Simulation summary

| compound | space group | case | functional | remark | result | expt. |
|---|---|---|---|---|---|---|
| L12 Fe3Ga | Pm-3m | +1% biaxial strain in the (001) plane | DFT-PBEsol | - | density of states within about 0.2 eV of the Fermi level 0.549 states/eV per atom; mean Fermi velocity 2.631 10⁵ m/s; spin polarisation near the Fermi level -4.90 %; largest spin moment on one atom 2.367 μB; energy relative to the unstrained cell 0.604 meV/atom; mean in-plane stress, positive in tension 0.807 GPa | unstrained Fe3Ga (Fm-3m): ordered moment = 1.5 μB (for Fe, 298 K, site A) |
| Hf2Ta3Pt | No. 166 | lattice parameters set to Hf2V3Pt values | DFT-PBEsol | - | density of states within about 0.2 eV of the Fermi level 0.579 states/eV per atom | - |
| LaAuGa6 | P4/mmm | +1% biaxial strain in the (100) plane | DFT-r2SCAN | - | density of states within about 0.2 eV of the Fermi level 0.251 states/eV per atom; energy relative to the unstrained cell 1.309 meV/atom; mean in-plane stress, positive in tension 0.939 GPa | - |
| CoNiAg4 | No. 123 | - | DFT-r2SCAN | - | density of states within about 0.2 eV of the Fermi level 0.604 states/eV per atom; spin polarisation near the Fermi level -44.22 %; largest spin moment on one atom 2.099 μB | - |
| PtCo2Al | I-4m2 | - | r2SCAN+SOC | - | density of states within about 0.2 eV of the Fermi level 0.725 states/eV per atom; largest spin moment on one atom 1.719 μB; largest orbital moment on one atom, in size 0.078 μB | - |
| TiPb2S3Se3 | No. 156 | - | rVV10 | - | density of states within about 0.2 eV of the Fermi level 0.474 states/eV per atom | - |
| ReMoB2 | No. 38 | - | SOGGA11 | - | density of states within about 0.2 eV of the Fermi level 0.470 states/eV per atom; mean Fermi velocity 5.794 10⁵ m/s | - |
| Mn6N | No. 162 | +1.6% (0001) biaxial strain, out-of-plane dimension fixed | WC | - | density of states within about 0.2 eV of the Fermi level 1.121 states/eV per atom | - |
| ZnLa2 | No. 123 | - | DFT-r2SCAN | - | density of states within about 0.2 eV of the Fermi level 1.148 states/eV per atom; Drude plasma energy (mean over directions) 3.595 eV; Drude plasma energy (in the basal plane) 3.913 eV; Drude plasma energy (along c) 2.854 eV; resistivity times mean free path, ρλ (mean over directions) 16.05 10⁻¹⁶ Ω m²; resistivity times mean free path, ρλ (in the basal plane) 13.54 10⁻¹⁶ Ω m² | - |
| PdB | No. 164 | - | DFT-PBEsol | - | density of states within about 0.2 eV of the Fermi level 0.105 states/eV per atom; shear modulus (Hill average) 73.93 GPa; Young's modulus (Hill average) 197.5 GPa; elastic constant C11 282.9 GPa; elastic constant C12 147.3 GPa; elastic constant C13 142.7 GPa | - |
| Y4CSeS2 | No. 10 | - | DFT (LDA) | - | density of states within about 0.2 eV of the Fermi level 0.298 states/eV per atom | - |
| Pt3Pd | No. 139 | -1.5% biaxial strain parallel to (001) | LDA (VWN) | - | density of states within about 0.2 eV of the Fermi level 1.848 states/eV per atom; mean Fermi velocity 3.244 10⁵ m/s | - |
| HfPdAuGa | No. 216 | - | DFT (LDA) | - | density of states within about 0.2 eV of the Fermi level 0.417 states/eV per atom; mean Fermi velocity 6.452 10⁵ m/s | - |
| Nb5Mo | No. 65 | [010] axis strained uniaxially by -2.4% | DFT-HSE06 | doubtful: differences from other cells or methods may come from unequal k-meshes, smearings or other settings | density of states within about 0.2 eV of the Fermi level 0.955 states/eV per atom; energy relative to the unstrained cell 3.432 meV/atom; uniaxial stress, positive in tension -1.731 GPa | - |
| C15 ZrCo2 | Fd-3m | - | HISS | - | density of states within about 0.2 eV of the Fermi level 0.635 states/eV per atom | - |
| CdSnSe | P3m1 | - | MS-PBEl | - | density of states within about 0.2 eV of the Fermi level 0.329 states/eV per atom; mean Fermi velocity 7.711 10⁵ m/s | - |
| LuZrGe | No. 129 | - | DFT (LDA) | - | density of states within about 0.2 eV of the Fermi level 0.747 states/eV per atom | - |
| MgRh2In | Fm-3m | - | DFT-HSE06 | - | density of states within about 0.2 eV of the Fermi level 0.263 states/eV per atom | - |
| IrPt4 | No. 87 | - | DFT (LDA) | - | density of states within about 0.2 eV of the Fermi level 1.513 states/eV per atom | - |
| HfTiPd2W2 | No. 44 | [010] axis strained uniaxially by +1.5% | DFT-r2SCAN | - | density of states within about 0.2 eV of the Fermi level 1.023 states/eV per atom; energy relative to the unstrained cell 3.348 meV/atom; uniaxial stress, positive in tension 3.738 GPa | - |
| In4NPAs2 | R3m | -1% uniaxial strain along [1-100] | HISS | - | density of states within about 0.2 eV of the Fermi level 0.035 states/eV per atom; energy relative to the unstrained cell 0.585 meV/atom; uniaxial stress, positive in tension -0.840 GPa | - |
| CaLaCoNi | No. 38 | - | r2SCAN+rVV10 | - | density of states within about 0.2 eV of the Fermi level 0.639 states/eV per atom; mean Fermi velocity 2.371 10⁵ m/s | - |
| yttrium nickel borocarbide | No. 139 | +2.4% biaxial strain parallel to (100) | DFT (LDA) | - | density of states within about 0.2 eV of the Fermi level 0.527 states/eV per atom | - |
| NiAgIn4 | No. 123 | - | WC+SOC | - | density of states within about 0.2 eV of the Fermi level 0.392 states/eV per atom | - |
| TiTaAlC | P-3m1 | - | r2SCAN+SOC | - | density of states within about 0.2 eV of the Fermi level 0.260 states/eV per atom; energy relative to the P63mc structure 31.12 meV/atom | - |
| NbAuAl | No. 187 | - | DFT-PBEsol | - | density of states within about 0.2 eV of the Fermi level 0.636 states/eV per atom; mean Fermi velocity 2.882 10⁵ m/s; Drude plasma energy (mean over directions) 3.151 eV; Drude plasma energy (in the basal plane) 3.292 eV; Drude plasma energy (along c) 2.850 eV; resistivity times mean free path, ρλ (mean over directions) 15.85 10⁻¹⁶ Ω m² | - |
| Ru3IrGeSi3 | No. 146 | - | DFT-r2SCAN | - | density of states within about 0.2 eV of the Fermi level 0.587 states/eV per atom | - |
| Ni2Al | No. 189 | - | DFT-r2SCAN | - | density of states within about 0.2 eV of the Fermi level 0.633 states/eV per atom | - |
| rhombohedral nickel carbide | - | +2% biaxial strain parallel to (10-10) | DFT-HSE06 | - | density of states within about 0.2 eV of the Fermi level 0.373 states/eV per atom; energy relative to the unstrained cell 5.776 meV/atom; mean in-plane stress, positive in tension 4.971 GPa | - |
| Nb5Zn | No. 189 | - | DFT-r2SCAN | - | density of states within about 0.2 eV of the Fermi level 1.259 states/eV per atom; Drude plasma energy (mean over directions) 4.129 eV; Drude plasma energy (in the basal plane) 4.188 eV; Drude plasma energy (along c) 4.008 eV; resistivity times mean free path, ρλ (mean over directions) 9.335 10⁻¹⁶ Ω m²; resistivity times mean free path, ρλ (in the basal plane) 9.532 10⁻¹⁶ Ω m² | - |
| InGa2 | I4/mmm | - | DFT-HSE06 | - | density of states within about 0.2 eV of the Fermi level 0.305 states/eV per atom; mean Fermi velocity 13.29 10⁵ m/s | - |
| Co2NiIn2 | No. 160 | - | optPBE-vdW | doubtful: it relaxed to a cell whose proportions differ from the given one's by over 8% | density of states within about 0.2 eV of the Fermi level 1.139 states/eV per atom; spin polarisation near the Fermi level -65.56 %; largest spin moment on one atom 1.522 μB | - |